DFT (PBE) run on tetragonal La₂RuGaO₆ in P4/mmm, No. 123, under 3 GPa finished: density of states within about 0.2 eV of the Fermi level = 0.317 states/eV per atom, spin polarisation near the Fermi level = -19.41 %, largest spin moment on one atom = 0.403 μB
r2SCAN meta-GGA run on ω-tantalum (remark: doubtful: the average over energy may be far from the value at the Fermi level itself, and can even change the other way) finished: density of states within about 0.2 eV of the Fermi level = 0.977 states/eV per atom